SrPtCuIn5 (Imm2) | r²SCAN | Cu quadrupolar coupling constant CQ (absolute value) 6.08 MHz | highest-frequency Cu NQR line 3.17 MHz
NaIn(IO3)4 (P21/c, No. 14) | r2SCAN+rVV10 | In quadrupolar coupling constant CQ (absolute value) 85.6 MHz | highest-frequency In NQR line 13.6 MHz
LiSrScF6 (P-31c, No. 163) | r²SCAN | Sr quadrupolar coupling constant CQ (absolute value) 21.1 MHz | highest-frequency Sr NQR line 3.52 MHz | scandium electric field gradient (Vzz) 0.87 ×10²¹ V/m² | Sc quadrupolar asymmetry parameter ηQ 0.00 | Sc quadrupolar coupling constant CQ (absolute value) 4.63 MHz | highest-frequency Sc NQR line 0.991 MHz
Rb2LiBS3 (C2, No. 5) | r2SCAN+rVV10 | B quadrupolar coupling constant CQ (absolute value) 2.29 MHz | highest-frequency B NQR line 1.15 MHz
SrPd4In6 (I-42m, No. 121) | r²SCAN | Pd quadrupolar coupling constant CQ (absolute value) 65.5 MHz | highest-frequency Pd NQR line 17.5 MHz
SrScAu2Ga2 (P-3m1, No. 164) | r²SCAN | Sc quadrupolar coupling constant CQ (absolute value) 8.13 MHz | highest-frequency Sc NQR line 1.74 MHz | gallium electric field gradient (Vzz) 11.5 ×10²¹ V/m² | Ga quadrupolar asymmetry parameter ηQ 0.00 | Ga quadrupolar coupling constant CQ (absolute value) 47.4 MHz | highest-frequency Ga NQR line 23.7 MHz
Sr2BiSb2 (Immm) | r2SCAN+rVV10 | Bi quadrupolar coupling constant CQ (absolute value) 1285 MHz | highest-frequency Bi NQR line 210 MHz | antimony electric field gradient (Vzz) 35.0 ×10²¹ V/m² | Sb quadrupolar asymmetry parameter ηQ 0.90 | Sb quadrupolar coupling constant CQ (absolute value) 460 MHz | highest-frequency Sb NQR line 124 MHz
Ca2LaFe3O8 (Pmc21, No. 26) | r2SCAN+U | La quadrupolar coupling constant CQ (absolute value) 49.3 MHz | highest-frequency La NQR line 10.6 MHz